Within r²SCAN, Ir migration by the vacancy mechanism in RhSi (space group Pnma) (starting from Ir on Si's site and a vacancy of Si, whose lowest pair has Ir moved to Rh's site, axes b < a < c) is found to have a Bader charge of Ir (at the transition state) of -0.77 e, a magnetic moment of Ir (at the transition state) of 0 μB, a relaxation volume (at the transition state) of 3.3 Å³, a shortest Ir-Si distance (at the transition state) of 2.23 Å and a shortest Ir-Rh distance (at the transition state) of 2.56 Å.
Rh on Hf's site in HfZrO4 (space group Pc) (polar orthorhombic phase, Hf and Zr in alternate (001) planes, charge +1, spin 1, about C1 symmetry, nucleus: Zr with 7 O at 2.06 to 2.28 Å, 3.64 Å from the atom with the most spin) was studied in DD-PBE0 on HSE06 geometries (remark: hardly checked against measurements for such a metal; the isotropic part lacks core polarization), where its axial ⁹¹Zr hyperfine coupling b (A∥ = a + 2b) equals -1.03 MHz.
HfO2 in the polar orthorhombic (Pca2₁) phase with anion-site N (3.12%) and compensating vacancies on 1.56% of the O sites (clamped to the polar phase's (111) plane at 0% biaxial strain, in its own lowest orientation, Hf32O61N2 cell) was studied in LDA (remark: not checked against measurements), where its shortest edge of the pseudocubic cell equals 4.979 Å, its middle edge of the pseudocubic cell equals 5.014 Å and its longest edge of the pseudocubic cell equals 5.189 Å.
Within r2SCAN ΔSCF on r2SCAN+rVV10 geometries, an I atom (in HIOSb; bonded to Sb; accepting an H bond from O) of the adsorbed product of the step O-SbI2* + H2O → O-SbI(OH)* + HI (earlier: SbI3 binds at O-H and loses I as HI) on α-cristobalite SiO2(101) with 4.9 Q³ silanols/nm² (coverage 0.61 per nm²) (remark: not checked against measurements; the product may have lower forms; less sure, as electrons probably drifted into a level that the hole pulls down) is found to have a core-level I 3d5/2 binding-energy shift (relative to I bonded to Sb in gaseous SbI3) of -0.02 eV and a final-state (screening) part of the I 3d5/2 shift (relative to I bonded to Sb in gaseous SbI3) of -0.30 eV.
Within optB88-vdW//rev-vdW-DF2, the reaction Ni(tmeda)Cl2* → Ni(tmeda)Cl* + Cl* on Ni/Si-terminated NiSi(111) precovered with 3.9 I per nm² (1.54 nm² cell, tmeda: tetramethylethylenediamine) (remark: the same calculation in rev-vdW-DF2 missed its lab check on clean surfaces' barriers) is found to have an activation barrier from the adsorbed reactant of 0.35 eV.
Within LDA, a bilayer of ZrSSe (Se-Zr-S from the bottom) on SnS2 sliding from AbC AcB to AbC BaC stacking (sites lettered from the bottom, anions in capitals, strained to a common lattice) (remark: not checked against measurements) is found to have a lattice constant of 3.638 Å, a change in the electrostatic potential step (vacuum above minus below) of -211.3 mV, a switchable 2D polarization (half the magnitude of the change in the vertical dipole per area) of 0.936 pC/m, a sliding barrier (out of AbC BaC stacking) of 26.54 meV per unit cell, a sliding barrier per area (out of AbC BaC stacking) of 2.316 meV/Å² and a sliding barrier (out of AbC AcB stacking) of 8.64 meV per unit cell.
The point defect N_i in Ga3AlP4 (space group P-43m) (an ordered alloy) was studied in DD-RSH-CAM (remark: a lower state may be missing; this method missed its lab check), where its transition level above valence band (0/-1) equals 1.37 eV and its transition level below conduction band (0/-1) equals 1.01 eV.
Within DD-r2SCAN, Au on Si's site next to N on Si's site in diamond cubic Si (space group Fd-3m) (net spin 2 μB at charge 0 and 1 μB at charge -1) (remark: the spin is unsure; such values missed their lab check) is found to have a relaxation energy (charge 0, from the geometry of charge -1) of 0.16 eV, a Huang Rhys factor (charge 0, from the geometry of charge -1) of 10, an effective phonon energy (charge 0, along the 0/-1 configuration coordinate) of 16 meV, a relaxation energy (charge -1, from the geometry of charge 0) of 0.14 eV, a Huang Rhys factor (charge -1, from the geometry of charge 0) of 9.7 and an effective phonon energy (charge -1, along the 0/-1 configuration coordinate) of 15 meV.
Within r²SCAN, polar o-HfO2 with 12.5% of the cations replaced by Sc and 3.12% of the O sites left vacant as compensation ((111) film at +2% biaxial strain, one quasi-random Hf28Sc4O62 cell, uniform polarization reversal with the polar and spacer layers swapping roles) (remark: the same calculation in r2SCAN+rVV10 missed its lab check; real films switch at far lower fields) is found to have an intrinsic coercive field from the path's steepest slope (forward) of 7.7 MV/cm and an intrinsic coercive field from the path's steepest slope (backward) of 10.6 MV/cm.
The point defect As_O in monoclinic ZrO2 (space group P21/c) (on the O site with 3 Zr neighbours at a mean 2.09 Å, net spin 1 μB at charge 0 and 0 μB at charge -1) was studied in DD-r2SCAN (remark: it has rearranged away from the named sites; one charge is never the lowest (negative U); the host also self-traps holes; such barriers missed their lab check, and real ones can be far lower), where its Marcus capture barrier (hole capture at charge -1) equals 2.24 eV.
Within r²SCAN, a nearest-neighbor Ti_Si–C_i pair in 4H-SiC (4H polytype, charge -1, Cs symmetry, local vibrational mode: the 3rd highest of 3, mostly of atoms other than the defect's C, in a phonon gap) (remark: its lab check passed, but had no case like this) is found to have a harmonic wavenumber of 672 cm-1 and a harmonic wavenumber (¹³C in place of ¹²C at the defect's C) of 671 cm-1.
Within PBEsol on HSE06 geometries, interstitial H (charge +1; 3.6 Å into the amorphous Al2O3 from the interface; nearest its centre are H at 0.0 Å, O at 1.0 Å and O at 2.1 Å) in a stack of amorphous Al2O3 film on amorphous In3GaZn2O8 (remark: atoms' shifts narrowly missed their lab check; one small model of the interface; includes a wider rearrangement of the stack) is found to have an initial-state O 1s binding-energy shift caused by the defect (one atom 2.6 Å from the defect's centre) of 0.37 eV, an initial-state O 1s binding-energy shift caused by the defect (one atom 2.7 Å from the defect's centre, the 3rd highest in value of 3 sorts there) of 0.28 eV, an initial-state O 1s binding-energy shift caused by the defect (one atom 2.7 Å from the defect's centre, the 2nd highest in value of 3 sorts there) of 0.41 eV, an initial-state O 1s binding-energy shift caused by the defect (one atom 2.7 Å from the defect's centre, the highest in value of 3 sorts there) of 0.62 eV, an initial-state Al 2p binding-energy shift caused by the defect (one atom 2.7 Å from the defect's centre) of 0.29 eV and an initial-state O 1s binding-energy shift caused by the defect (one atom 2.8 Å from the defect's centre) of 0.36 eV.
the gas-phase ligand exchange MoH2(EtCp)2 + SiH3N(CH3)2 → MoH(N(CH3)2)(EtCp)2 + SiH4 was studied in transition-state theory with Eckart tunneling on ωB97M-V//ωB97X-D3(BJ) (remark: not checked against measurements; part of the path wasn't followed, so the barrier may be higher), where its log10 of the rate constant in cm³ molecule⁻¹ s⁻¹ (100 °C, high-pressure limit) equals -48.2, its log10 of the rate constant in cm³ molecule⁻¹ s⁻¹ (200 °C, high-pressure limit) equals -41.7, its log10 of the rate constant in cm³ molecule⁻¹ s⁻¹ (300 °C, high-pressure limit) equals -37.4 and its log10 of the rate constant in cm³ molecule⁻¹ s⁻¹ (400 °C, high-pressure limit) equals -34.4.
Within RPBE//rev-vdW-DF2, Si3H8 on Si-terminated TaSi2(10-12) with 7.9 Br atoms per nm² preadsorbed (1.53 nm² cell) (remark: the same calculation in rev-vdW-DF2 missed its lab check on clean surfaces; the surface itself rearranges; an adsorbed state may be short-lived; it may split as it lands; the layer has a lower arrangement that the search missed; may include a further rebuilding of the surface; the clean surface was searched harder than the layer; it binds differently on the clean surface) is found to have a change in adsorption energy from the clean surface (positive if weaker) of 0.32 eV.
the vapor-phase ligand metathesis of AlH2(CH3) with BH3 giving AlH3 and BH2CH3 was studied in collision-limit rate theory on CCSD(T)//ωB97X-D3(BJ) (remark: not checked against measurements; no saddle was found, and the real rate may be far lower; the pair may be trapped as a complex), where its log10 of an upper bound on the rate constant in cm³ molecule⁻¹ s⁻¹ (100 °C, high-pressure limit) equals -9.2, its log10 of an upper bound on the rate constant in cm³ molecule⁻¹ s⁻¹ (200 °C, high-pressure limit) equals -9.2, its log10 of an upper bound on the rate constant in cm³ molecule⁻¹ s⁻¹ (300 °C, high-pressure limit) equals -9.2 and its log10 of an upper bound on the rate constant in cm³ molecule⁻¹ s⁻¹ (400 °C, high-pressure limit) equals -9.1.
Y on Al's site in rhombohedral LaAlO3 (space group R-3c) was studied in r²SCAN, where its Bader charge of the Y atom (defect charge 0) equals 2.12 e.
a vacant O site with 2 additional H near the a-HfO2/a-SiO2 interface (model #2) (1.0 Å into the amorphous HfO2 from interface 1) was studied in TASK (remark: one site in one model; a metastable level in HSE06; the same calculation in HSE06 missed its lab check), where its transition level above valence band of amorphous HfO2 (+2/+1) equals 4.35 eV and its transition level above valence band of amorphous HfO2 (+1/0) equals 0.83 eV.
Within optB88-vdW//rev-vdW-DF2, the SiH2I2* → SiH2I* + I* step on IrSi(011) with Si termination, axes b < a < c, and 19.1 Ir per nm² preadsorbed (1.57 nm² cell) (remark: not checked against measurements; it may split as it lands; the surface itself rearranges; an adsorbed state may be short-lived) is found to have a reaction energy (each species adsorbed separately) of -1.80 eV.
Within r2SCAN+rVV10, a 3-atom Sn nanocluster on a single-layer 1T-SnS2 nanosheet (lowest flat-lying form) is found to have a shortest Sn-Sn distance within the cluster of 3.02 Å, a shortest distance to a surface S atom of 2.51 Å, a net Bader charge on the cluster of 1.57 e, a net Hirshfeld spin moment on the cluster of 0.0 μB and an adhesion energy against the free cluster frozen in this shape (positive if bound) of 3.03 eV.
one sulfur atom on suspended defect-free monolayer 1H-WSe2 (at the transition state for passing through) was studied in r2SCAN+rVV10 (remark: bonds of the sheet break open; the guest pulls one of the sheet's atoms from its place), where its harmonic wavenumber of the guest with the sheet held still (highest mode) equals 509 cm-1 and its harmonic wavenumber of the guest with the sheet held still (2nd highest mode) equals 479 cm-1.
The point defect Fe_Sn in tetragonal rutile SnO2 (charge -1, 5 unpaired electrons, no free-carrier scattering, 1e20 defects/cm³, averaged over directions) was studied in PBEsol (partly with r2SCAN force constants) + T-matrix and Boltzmann transport (remark: the same calculation in r2SCAN missed its lab check on dopants that give free carriers; the defect's scattering is probably a little low; leaves out scattering by the defect's spin or reorientation), where its lattice thermal conductivity at 300 K (with only the defect's force-constant change) equals 33.2 W/(m K).
the gas-phase oxidative addition Rh(EtCp)(CO) + SiH2Cl2 → Rh(SiH2Cl)(EtCp)Cl(CO) was studied in collision theory for hard spheres 5 Å across (remark: not checked against measurements; no saddle was found, and the real rate may be far lower; may be far slower at low pressure), where its log10 of an upper bound on the rate constant in cm³ molecule⁻¹ s⁻¹ (100 °C, high-pressure limit) equals -9.6, its log10 of an upper bound on the rate constant in cm³ molecule⁻¹ s⁻¹ (200 °C, high-pressure limit) equals -9.5, its log10 of an upper bound on the rate constant in cm³ molecule⁻¹ s⁻¹ (300 °C, high-pressure limit) equals -9.5 and its log10 of an upper bound on the rate constant in cm³ molecule⁻¹ s⁻¹ (400 °C, high-pressure limit) equals -9.4.
Within HISS + one-dimensional multiphonon theory with HSE06 coupling, interstitial N in zinc-blende GaAs (space group F-43m) (net spin 0 μB at charge +1 and 1 μB at charge 0, in a metastable form at charge +1) (remark: such values missed their lab check badly, and real capture can be far faster) is found to have a direct multiphonon capture cross-section at 300 K (hole capture at charge 0) of 3e-15 cm².
An In atom (with a share of the trapped electrons; neighbours O at 2.14, 2.17, 2.21 and 2.37 Å; nearest metal Ga at 2.63 Å; 2.1 Å from the defect) at an O vacancy holding one H (charge -1; as H on metal; the missing O was bonded to 2 In, 1 Ga and 1 Zn; nearest metals Ga at 1.6 Å, In at 2.1 Å, In at 2.2 Å, Zn at 2.9 Å and Zn at 3.0 Å) in amorphous In-Ga-Zn oxide (In:Ga:Zn = 3:2:1) was studied in r²SCAN (remark: such values missed their lab check, which had only other elements; a learned potential made the glass; it may ionize in a larger cell; metals trap two of the electrons, and in HSE06 such forms are almost never as stable as charge +1), where its quadrupole coupling C_Q of ¹¹⁵In equals -301 MHz and its field-gradient asymmetry η equals 0.43.